DFT results

Task: estimate the r2SCAN meta-GGA result for orthorhombic LaMg₆Zn₆ in Immm.
Answer: interband ε2 (0.5 eV) 87, interband ε2 (0.75 eV) 67, interband ε2 (1 eV) 58, interband ε2 (1.25 eV) 54, interband ε2 (1.5 eV) 54 and interband ε2 (2 eV) 26

Task: estimate the r2SCAN meta-GGA result for hexagonal V₄GeAsN₂ in P6̄m2.
Answer: interband ε2 (3 eV) 13 and interband ε2 (5 eV) 10

Q: What does r2SCAN meta-GGA give for hexagonal Sc₃Au₂Hg₃ in P6̄2m?
A: The interband ε2 (3 eV) is 14 and the interband ε2 (5 eV) is 5.3.

Task: estimate the r2SCAN meta-GGA result for tetragonal Y₂SiSe in I4₁/amd.
Answer: interband ε2 (0.5 eV) 18, interband ε2 (0.75 eV) 17, interband ε2 (1 eV) 15, interband ε2 (1.25 eV) 14, interband ε2 (1.5 eV) 13 and interband ε2 (2 eV) 8.6

Task: estimate the r2SCAN meta-GGA result for orthorhombic Sr₂Pd₅Si₃ in Ibam.
Answer: interband ε2 (3 eV) 6.0 and interband ε2 (5 eV) 4.9

Q: What does r2SCAN meta-GGA give for monoclinic Pd₃InSn₂ in P2₁/m?
A: The interband ε2 (3 eV) is 11 and the interband ε2 (5 eV) is 7.3.

Q: What does r2SCAN meta-GGA give for tetragonal CuAuZn₂ in I4/mmm?
A: The interband ε2 (3 eV) is 10 and the interband ε2 (5 eV) is 5.1.

Q: What does r2SCAN meta-GGA give for orthorhombic La₂Au₃Ge in Pmm2?
A: The interband ε2 (3 eV) is 9.0 and the interband ε2 (5 eV) is 7.7.